* Ta(110) (Im-3m) on a Cu2SiS3(010) (Cc) substrate: r2SCAN+rVV10 (remark: this method failed a lab check: work of separation) work of separation per unit area 3.07 J m⁻²